Calculated properties

| formula | space group | system | theory | remark | Bader charge of As (ground state) [e] | change in the Bader charge of As (from the perfect crystal) [e] |
|---|---|---|---|---|---|---|
| zinc-blende GaAs | F-43m | Ga on As's site next to O on As's site, charge +1, atom: As with 4 Ga at 2.48 to 2.58 Å, 3.6 Å from the defect | DFT-r2SCAN | the ground state's spin is unsure | -0.63 | 0.04 |